According to DFT (r2SCAN), the GaN(21-30) surface (terminated by GaN over GaN) has a calculated gap at face of 2.22 eV.

At the r2SCAN+U level, the Mn5Ba6O16(010) surface in Cmce (terminated by BaO (out of BaMnO) over MnO, 2 O, BaO, Mn (out of BaMnO) and BaO) shows a calculated gap at face of 2.49 eV.

At the r2SCAN+rVV10 level, the (001) surface of MnPS3 in C2/m (ending in 3 S over P) shows a calculated gap at face of 1.88 eV.

According to DFT (r2SCAN), the (01-12) surface of CaGa2As2 in R-3m (ending in half a plane of Ca over Ga) has a calculated gap at face of 0.18 eV.

According to DFT (r2SCAN), the Cu5O10As2(110) surface in P-1 (terminated by CuO over O) has a calculated gap at face of 0.76 eV.

At the r2SCAN+U level, the CrNiO4(010) surface in Cmcm (terminated by 2 O over Cr) shows a calculated gap at face of 1.78 eV.

According to r2SCAN+U, the Ca2Fe(PO4)2·4H2O(001) surface in P-1 (terminated by O over OH) has a calculated gap at face of 3.83 eV.

According to DFT (r2SCAN), the (010) surface of BaBiO2Cl in Cmcm (ending in Cl over Ba) has a calculated gap at face of 3.70 eV.